DFT results

N(CH3)2 adsorbed on Al/Ni-terminated NiAl(110) precovered with 6.4 O per nm², 0.94 nm² cell by rev-vdW-DF2 (remark: the search may have missed a lower arrangement of the layer) => shortest interfacial N–Al bond, adsorbate N to surface Al 2.02 angstrom, length of the longest C-H bond within the adsorbed species 1.10 angstrom, length of the longest C-N bond within the adsorbed species 1.49 angstrom
HN(CH3)2 adsorbed on Al-terminated theta-CuAl2(001) by rev-vdW-DF2 => shortest interfacial N–Al bond, adsorbate N to surface Al 2.10 angstrom, adsorbate C–N bond length 1.48 angstrom
aniline adsorbed on bare α-Al2O3(0001), molecular adsorption, coverage 0.73 nm⁻² by r2SCAN+rVV10 => closest bonding distance of adsorbate N to surface Al 2.03 angstrom, largest change in d(C–N) from the free to the adsorbed molecule 0.054 angstrom, largest change in carbon-carbon bond length on adsorption 0.013 angstrom, largest change in d(N–H) from the free to the adsorbed molecule 0.010 angstrom